AgCu₃Al₂ (No. 156), neutral vacancy on the Cu sublattice (site 3 of 3), 54-atom cell, from the pure elements by r2SCAN meta-GGA -> energy of formation 0.9 eV
In₄GaBAs₆ (No. 1), neutral Ga-on-In antisite (site 4 of 4), 36-atom cell, from the pure elements by r2SCAN meta-GGA -> energy of formation -0.3 eV
Mg₃Cd₃Zn₂O₈ (No. 38), neutral Zn-on-Mg antisite (site 3 of 3), 32-atom cell, from the pure elements by r2SCAN meta-GGA -> energy of formation 2.8 eV
Ga₃AlP₂As₂ (No. 6), neutral vacancy on the Ga sublattice (site 1 of 3), 32-atom cell, from the pure elements by SevenNet-l3i5 (machine-learned potential) -> energy of formation 2.9 eV
Pd₃AuBi₂Sb₆ (No. 148), neutral Au-on-Bi antisite, 48-atom cell, from the pure elements by SCAN (remark: doubtful: it includes the strain energy of another functional's geometry) -> energy of formation 0.8 eV
SnGeSiO₆ (No. 149), neutral vacancy on the O sublattice, 27-atom cell, from the pure elements by MACE-MPA-0+D3(BJ) (machine-learned potential) -> energy of formation 5.0 eV
Ta₃Ru (No. 223), neutral interstitial N, 32-atom cell, Ta-rich by HSE06 hybrid DFT (remark: doubtful: it includes the strain energy of another functional's geometry) -> energy of formation 0.1 eV
Cd₃Hg₂ZnS₆ (No. 156), neutral vacancy on the Cd sublattice (site 2 of 3), 48-atom cell, from the pure elements by DFT (PBEsol) (remark: doubtful) -> energy of formation 3.5 eV
Al₂AsSb (No. 156), neutral vacancy on the As sublattice (site 2 of 2), 32-atom cell, from the pure elements by r2SCAN meta-GGA -> energy of formation 4.4 eV
Mg₃Cd₂ZnS₆ (No. 156), neutral vacancy on the Zn sublattice, 48-atom cell, from the pure elements by r2SCAN+D4 (remark: doubtful: it includes the strain energy of another functional's geometry) -> energy of formation 4.8 eV
Ir₇Pt (No. 225), neutral Pt-on-Ir antisite (next to 10 Ir and 2 Pt), 32-atom cell, Pt-rich by DFT (PBEsol) -> energy of formation 0.1 eV
InGa₃Se₄ (No. 25), neutral vacancy on the Se sublattice (site 1 of 4), 32-atom cell, from the pure elements by TM (remark: doubtful: it includes the strain energy of another functional's geometry) -> energy of formation 3.2 eV
Hf₂TiCN₂ (No. 164), neutral vacancy on the Ti sublattice, 24-atom cell, from the pure elements by DFT (PBEsol) -> energy of formation 3.9 eV
Mg2MnI6, neutral Mn vacancy in a sheet, 36-atom cell, from the pure elements by r2SCAN meta-GGA -> energy of formation 4.1 eV
TaWMo₄P₆ (No. 1), neutral P-on-Mo antisite (site 3 of 4), 36-atom cell, from the pure elements by DFT (PBEsol) -> energy of formation 3.5 eV
ZrTi₃Fe₄ (No. 123), neutral Fe-on-Ti antisite (site 3 of 3), 32-atom cell, from the pure elements by r2SCAN meta-GGA (remark: doubtful) -> energy of formation 1.0 eV